Calculated properties

formula  space group  case  functional  result
FePt₂Ni  Cmmm  under biaxial strain of +2% in the (001) plane  PBE  electronic density of states near the Fermi level (within about 0.4 eV) 1.171 states/eV per atom; highest spin moment of any atom 2.955 Bohr magnetons
BaPCl  Cc  -3% biaxial strain in the (001) plane, other dimensions held  PBEsol  calculated Eg^dir 0.677 eV
HfNb₃O₈  C2/m  -  PBEsol  lattice parameter along the a axis 9.728 Å; b-axis length 6.045 Å; c lattice constant 4.841 Å; ρ 6.827 g/cc; ⟨dNN⟩ 2.032 Å; β (conventional cell) 90.73 deg
PbHgS2  P-4m2  -  PBEsol  CBM effective mass 0.26 m_0
LaTiSi  I41md  -  MACE-MPA-0 (machine-learned potential)  Hill shear modulus 23.26 GPa; Hill-averaged Young's modulus 63.02 GPa; C11 83.48 GPa; C12 61.78 GPa; C13 64.18 GPa; C33 111.7 GPa
Ga₂PN  P4̄m2  -  RPBE  calculated energy band gap 0.0 eV
ordered Ga₀.₅Al₀.₅As  P3m1  in the GaAlP₂ lattice  WC  calculated energy band gap 1.1 eV
Ge₂InTaO₆  P4/mmm  -  MACE-MPA-0 (machine-learned potential)  formation enthalpy -1.6 eV/atom